First-principles data

1. CaCd2P2 (space group P-3m1), (11-20) surface, 6.4 Å film: PBE+D3 ionization energy 4.35 eV
2. orthorhombic tridymite (SiO2) (space group C2221), (110) surface, 4.4 Å film: PBEsol ionization energy 8.45 eV; vs expt.: SiO2 (amorphous): ionisation energy = 9.4 eV